Calculated properties

| compound | symmetry | case | theory | configurational energy relative to the ordered Cm structure containing 56% unlike pairs [meV/atom] |
|---|---|---|---|---|
| MgZnO2 | Cm | - | PBEsol | 0.680 |
| GaAlSb2 | Cm | Cm order with 39% unlike pairs | PET-MAD-S 1.6 (machine-learned potential) | -2.125 |